- Ga4PAs2Sb [Amm2, no. 38], neutral V_Sb defect, simulation box of 32 atoms: hybrid DFT (HSE06) (remark: doubtful: the k-mesh, or the interpolation on it, may be too coarse) net magnetic moment of the simulation cell (spin only) 0.250 μ_B
- Sc2Cr2CSi2 [C2/m], (100) surface, 12.7 Å film: DFT (LDA) (remark: doubtful: it includes the strain energy of another functional's geometry) surface energy γ 3.11 J/m2